First-principles data

Ca₂P₆O₁₇ in P2₁
functional: r²SCAN+rVV10
calculated electronic band gap: 6.19 eV

KZr12Te16 in P-1
functional: RPBE
nitrogen adsorption energy calculated with the RPBE functional: -2.42 eV

Cr₂B₃ in Cmcm, (131) face, spin-paired calculation
functional: r2SCAN
WF: 5.05 eV

TaHf₂Ge₂ in P4/mbm, (100) face
functional: r2SCAN
WF: 4.01 eV

Ga7AlAs8 in F-43m
functional: HSE06
HSE06 hole complexity factor: 2.0
mh* in the lightest direction (HSE06): 0.41 m_0
mh* in the heaviest direction (HSE06): 0.41 m_0
minimum vertical separation between the two highest valence bands near the VBM (HSE06): 0.00 eV
assured Nv*K* for holes (HSE06): 2.0
assured DOS mass md* for holes from HSE06: 0.63 m_0

Li3BiSiO5 in Pna21, (011) surface
functional: r2SCAN
remark: may be polar
γ_surf: 0.57 J m-2

Cs12FeIr3F28 in Immm
functional: HSE06
calculated electronic band gap: 0.00 eV

Cu₂ScLaSi₂ in P3̄m1
functional: r2SCAN
shear modulus: 64 GPa
tensile modulus: 159 GPa